DFT results

α-cristobalite SiO2(101) with a single-silanol density of 4.9 nm⁻², band of the antisymmetric C-H stretch of CH3 bonded to Si (6 modes per cell) at the reacting site before the step O-SiMe3* + MgCp2 → O-Mg(C5H5)* + Si(C5H5)Me3 (earlier: SiMe3(NMe2) binds at O-H and loses NMe2 as HNMe2), simulation cell of 1.6 nm² by DFT (PBEsol) (remark: such values missed their lab check in r2SCAN+rVV10) -> harmonic wavenumber (intensity-weighted mean) 3036 cm-1